First-principles data

We ran DFT (r2SCAN) on rock salt ZnO with Mg on 50% of the cation sites (stress-free, one quasi-random Zn24Mg24O48 cell) (remark: the same calculation in r2SCAN+rVV10 missed its lab check) and found that its energy difference from the wurtzite phase, E − E_wurtzite is -13.5 meV per formula unit. When a free-standing (111) film of 5 cation layers cut from polar orthorhombic (Pca21) ZrO2 (polar axis c, 1×2 cell, with 1 × (OH⁻ added on the positive face and H⁺ added on the negative face) per 92 Å² cell) is calculated with r2SCAN on r2SCAN+rVV10 geometries (remark: not checked against measurements; includes the effect of the field from its faces' net charge), the surface excess energy per unit area relative to the parent crystal and gaseous H2O at 0 K, averaged over both sides is 1.133 J/m^2, the energy measured from the monoclinic (P21/c) bulk and a reservoir of free H2O at 0 K is 373.4 meV per cation and the ΔE per surface charge pair added by H2O uptake, vs. the bare slab (negative if favorable) is -2.468 eV. We ran B2GP-PLYP-D3(BJ)//ωB97X-D3(BJ) on bond scission in a free Bi(NH2)2 molecule to form Bi(NH2) and NH2 (remark: not checked against measurements) and found that its BDE at 0 K is 1.94 eV. We ran PBE0-D3(BJ)//ωB97X-D3(BJ) on gaseous SiMe3(iBu) (name: isobutyltrimethylsilane) (remark: not checked against measurements) and found that its VIE is 9.48 eV and its adiabatic ionization energy (AIE) is 8.55 eV. We ran r2SCAN+rVV10//rev-vdW-DF2 on the reaction CH3CCHCCH2(a) → CH2CCHCCH2(a) + H(a) on PtSi(011), Si termination, b < a < c axis convention (remark: the same calculation in rev-vdW-DF2 missed its lab check) and found that its reaction barrier measured from the adsorbed reactant is 1.72 eV. We ran DFT-PBEsol on randomly placed Si atoms on Pt sites in Pt2Si (space group I4/mmm) (6.1 per 100 lattice sites, or 9% of the Pt sites) (remark: even the perfect host changes shape in PBEsol, so it may not keep this structure; many defects may have changed form on relaxing; a cell changed shape, which a film might not allow) and found that its Fermi-level DOS per atom is 0.35 states/(eV atom). We ran r2SCAN with semicore states on a Ga atom (bonded to 4 O at 1.80 to 1.89 Å) (the lower in coupling of 2 such) in a-InGaZnO4 at a low density of 4.75 g/cm³ (defect-free, quenched sample 8) (remark: such values missed their lab check; a learned potential made the glass) and found that its ⁷¹Ga quadrupole coupling constant (C_Q) is 21.5 MHz. We ran rev-vdW-DF2 on *WI2 → *WI + *I on t-WSi2(112) (tetragonal phase, Si-terminated) (remark: this method puts whole depositions too far uphill) and found that its ΔEr (each adsorbed species calculated separately) is -0.07 eV. When V_O near the Al2O3/4H-SiC(0001) interface (5.9 Å into the amorphous Al2O3 from interface 1, the Si face, (0001), of 4H-SiC against Al2O3, at a site bonded to 3 Al) is calculated with HISS (remark: one site in one model; includes a wider rearrangement of the stack; not converged with the cell's size; a lower structure may be missing; the same calculation in HSE06 missed its lab check), the disproportionation energy U_eff for 2 D^q → D^(q+1) + D^(q−1), q = +1 is -0.48 eV. When the removal of one surface atom as H2O(g) on HBr-treated bixbyite In2O3(111) (bare before treatment, 10.1 HBr/nm² adsorbed) (1.78 nm² cell) is calculated with rev-vdW-DF2//r2SCAN+rVV10 (remark: not checked against measurements; a rebuilt layer, which a real surface needn't reach; an upper bound), the removal energy at the easiest site found, with any ligands taken from the surface is 1.07 eV. When the gas-phase reaction ZrCp(NH2)3 → ZrCp(NH2)2 + NH2 is calculated with ωB97M-V//PBE0-D3(BJ) (remark: not checked against measurements), the bond strength as the dissociation enthalpy at T = 298 K is 395.4 kJ/mol, the Gibbs free energy change of the reaction at 298 K and 1 bar is 344 kJ/mol, the Gibbs free energy change of the reaction at 500 K and 1 bar is 310 kJ/mol and the Gibbs free energy change of the reaction at 700 K and 1 bar is 278 kJ/mol. When a free-standing (001) slab of polar orthorhombic (Pca21) Hf0.5Zr0.5O2 with 6 cation layers (polar axis c, Hf and Zr in alternate planes, with 1 × (O replaced by N on the positive face and H⁺ added on the negative face) per 26 Å² cell) is calculated with r2SCAN on r2SCAN+rVV10 geometries (remark: not checked against measurements), the surface energy per unit area (mean of both faces, relative to the crystal and free NH3 and H2O at 0 K) is 2.42 J/m^2, the E_rel w.r.t. bulk monoclinic P21/c, NH3(g) and H2O(g) at 0 K is 720.9 meV per cation and the parent bulk phase energy with the monoclinic (P21/c) bulk set to zero is 55.3 meV per cation. When the gas-phase reaction Al(iBu)3 → AlH(iBu)2 + Me2C=CH2 is calculated with ωB97M-V//PBE0-D3(BJ) (remark: not checked against measurements), the reaction enthalpy change, ΔH_rxn (298 K) is 107.8 kJ/mol, the Gibbs free energy change of the reaction at 298 K and 1 bar is 53 kJ/mol, the Gibbs free energy change of the reaction at 500 K and 1 bar is 13 kJ/mol and the Gibbs free energy change of the reaction at 700 K and 1 bar is -27 kJ/mol. We ran ωB97M-V//ωB97X-D3(BJ) on the gas-phase dissociation SiHClBrI⁻ → SiHBrI⁻ + Cl (remark: not checked against measurements) and found that its dissociation energy D_0 is 2.91 eV. We ran binary-encounter-Bethe (BEB) theory on Hartree-Fock orbitals with an ωB97M-V threshold on gaseous MoCl(PMe3) (name: chloro(trimethylphosphine)molybdenum) (remark: not checked against measurements; Hartree-Fock's electronic state may differ from DFT's) and found that its 8 eV total electron ionisation (EI) cross-section is 0.146 Å², its 10 eV total electron ionisation (EI) cross-section is 0.688 Å², its 12 eV total electron ionisation (EI) cross-section is 1.97 Å², its 15 eV total electron ionisation (EI) cross-section is 4.53 Å², its 20 eV total electron ionisation (EI) cross-section is 9.10 Å² and its 30 eV total electron ionisation (EI) cross-section is 15.4 Å². When the reaction Mo((CH3)3CN)2(C2H5)Cl* → Mo((CH3)3CN)2Cl* + C2H5* on Mo(110) is calculated with rev-vdW-DF2 (remark: this method puts whole depositions too far uphill; a bond is so stretched that an adsorbate may be little more than its pieces), the ΔEr (each adsorbed species calculated separately) is -0.48 eV. We ran CCSD(T)//ωB97X-D3(BJ) on the dissociative attachment process e + BCl2(PH3) → Cl⁻ + BCl(PH3) in the gas phase (remark: not checked against measurements; a ground state's spin is unsure; a ligand is only loosely held, with no true bond) and found that its reaction threshold energy from thermochemistry at 0 K is 0.56 eV. When the reaction Ru(cyclo[CCHCHCHCH])* → Ru* + cyclo[CCHCHCHCH]* on Ru(0001) is calculated with rev-vdW-DF2 (remark: this method puts whole depositions too far uphill), the ΔEr (each adsorbed species calculated separately) is 0.45 eV. We ran HSE06 on r2SCAN+rVV10 geometries on Al in place of Zr paired with a vacancy of O at the 180° domain wall on (010) in polar orthorhombic (Pca21) ZrO2 (with the tetragonal pattern reversed and the polar layers in register, which is locally Pbca, charge +1, defect at (0, 0, 0) and (0.25, -0.25, -0.25) of the non-polar parent's cell, 3-fold O site, one defect per 54 Å² of wall) (remark: not checked against measurements; the defect partly reverses its neighbours; uncorrected for its images' field, which can attract the wall) and found that its binding energy of the defect to the domain wall, positive for attraction is -0.005 eV and its abs(E_domain 1 − E_domain 2) of the defect is 0.459 eV. We ran r2SCAN with HSE06 band edges on interstitial Pt in MgO (space group Fm-3m) (with the pure elements as reservoirs) (remark: a lower state may be missing; not checked against measurements) and found that its E_form (EF at midgap) is 10.53 eV and its ground-state defect charge for EF − EV = Eg/2 is 0.00 e. When an O atom (bonded to W; one of 2 alike) of gaseous dichlorodioxotungsten (WO2Cl2) (isolated molecule) is calculated with HSE06 ΔSCF on r2SCAN+rVV10 geometries (remark: its lab check passed, but lacked some of these elements), the O 1s core ionization energy (vacuum-level reference, calibrated using one measured peak) is 538.16 eV and the O 1s BE shift from O with 2 bonded H neighbors in H2O vapor is -1.74 eV. When gaseous Si(OH)⁻ (triplet, anion of: hydroxosilicon) is calculated with ωB97M-V//ωB97X-D3(BJ) (remark: the singlet is spin-contaminated, so the true gap is probably about twice this), the electronic energy of the singlet state with respect to the triplet state is 0.20 eV. We ran DFT (r2SCAN) on Sc_Si in alpha-quartz silicon dioxide (space group P3_221) (remark: this charge state isn't settled) and found that its local magnetic moment on the Sc atom in charge state +2, within its PAW sphere is 0.00 μB. We ran scalar-relativistic Hartree-Fock on a pair of neutral V and Rh atoms in vacuum (lowest electronic state found, spin-unrestricted) (remark: unlike r2SCAN's) and found that its number of unpaired electrons (nα − nβ) at r = 0.45 Å is 2 and its number of unpaired electrons (nα − nβ) at r = 0.5 Å is 4. When Er_Si in 4H-silicon carbide (space group P6_3mc) (4H polytype, quasi-cubic (k) Si site, charge -1) is calculated with hybrid DFT (HSE06) (remark: from a small supercell, whose images affect the defect strongly), the on-site IFC of Er (softest axis) is 20.9 eV/Å², the middle eigenvalue of the on-site force-constant matrix of Er is 24.4 eV/Å² and the largest eigenvalue of the on-site force-constant matrix of Er is 24.4 eV/Å². When HfCl4 adsorbed on a full inhibitor layer of benzenethiol (bound by PhSH → C6H5S* + ½ H2; 5.4 per nm²) on clean copper (111) surface (1.48 nm² cell) is calculated with transition-state theory on optB88-vdW//r2SCAN+rVV10 (remark: not checked against measurements; with estimated vibrations), the log10 k_des (k_des in s⁻¹) for desorption of the intact molecule at 150 °C is 12.0 and the log10 k_des (k_des in s⁻¹) for desorption of the intact molecule at 250 °C is 12.9. We ran RPBE on ordered B-for-Si substitution (1 per 8 Si sites) in silicon (space group Fd-3m) (neutral Si7B cell of symmetry P-43m, in shear on (111) along [11-2], other stresses relaxed) and found that its Cauchy shear stress τ under 21% shear deformation is 7.45 GPa, its Cauchy shear stress τ under 24.5% shear deformation is 7.88 GPa, its Cauchy shear stress τ under 28% shear deformation is 8.05 GPa, its Cauchy shear stress τ under 31.5% shear deformation is 8.26 GPa, its Cauchy shear stress τ under 35% shear deformation is 8.12 GPa and its Cauchy shear stress τ under 38.5% shear deformation is 6.60 GPa. We ran PBE0-D3(BJ)//ωB97X-D3(BJ) on the gas-phase dissociation SiMe2(OSiMe3) → SiMe2 + OSiMe3 (remark: not checked against measurements) and found that its BDE at 0 K is 4.58 eV. We ran hybrid DFT (HSE06) on LaPdSn2 (space group Cmcm) (r2SCAN structure, axes a < c < b) and found that its Fermi velocity averaged over the Fermi surface is 7.67 ×10⁵ m/s. We ran ωB97X-D3(BJ) on gaseous GeClI (name: chloroiodogermylene) and found that its r(Ge-Cl) is 2.173 Å, its r(Ge-I) is 2.516 Å and its Cl–Ge–I angle is 100 deg. When a Ga atom (bonded to 5 O and 1 H; to 4 O without the defect; 1.55 Å from the defect) at an O vacancy holding one H (charge -1; as H on metal; the missing O was bonded to 1 In, 1 Ga and 2 Zn; nearest metals Ga at 1.5 Å, Zn at 1.9 Å, Zn at 2.6 Å, In at 2.7 Å and Ga at 3.6 Å) in amorphous In-Ga-Zn oxide (In:Ga:Zn = 1:3:2) is calculated with HSE06 on r2SCAN geometries (remark: such values missed their lab check; a learned potential made the glass; it may ionize in a larger cell; metals trap two of the electrons, and in HSE06 such forms are almost never as stable as charge +1), the ⁷¹Ga quadrupole coupling constant (C_Q) is 7.3 MHz. We ran r2SCAN+rVV10 on rescaled PBEsol geometries on the (5 -1 1) face of nickel monoaluminide (space group Pm-3m) (unreconstructed, vicinal to Al-ended (100), third lowest-energy edge termination in PBEsol at midway chemical potentials, whose least coordinated atom is Al with 4 neighbours, with 1 more Al atom per period than the crystal and its terraces would have) (remark: not checked against measurements; run without spin, though a magnetic state lies lower) and found that its surface energy per unit area (chemical potentials midway between the pure elements' limits) is 2.79 J/m^2.